## a free-standing (100) film of 6 cation layers cut from tetragonal (P42/nmc) HfO2, indexed on a 3.6 × 3.6 × 5.2 Å cell, bare
r²SCAN+rVV10 results
remark: not checked against measurements; the film left that phase as it relaxed, and what it became depends on the search; the k-mesh can miss a band edge
energy from the valence band maximum to the vacuum level (average of both surfaces): 5.98 eV
mean electron affinity of the two faces: 1.72 eV
theoretical electronic band gap (counting any surface states): 4.2 eV

## freestanding (001)-oriented tetragonal Hf0.5Zr0.5O2 (P42/nmc) thin film with a thickness of 6 cation layers, indices based on a 3.6 × 3.6 × 5.2 Å unit cell, alternating Hf/Zr layers, 2 substitution(s) of 2 F for one O per 26 Å² on each side
one-shot HSE06 on r²SCAN+rVV10 orbitals and geometries results
remark: not checked against measurements; the film left that phase as it relaxed, and what it became depends on the search; the k-mesh can miss a band edge
energy from the valence band maximum to the vacuum level (average of both surfaces): 9.36 eV
mean electron affinity of the two faces: 3.34 eV
theoretical electronic band gap (counting any surface states): 6.0 eV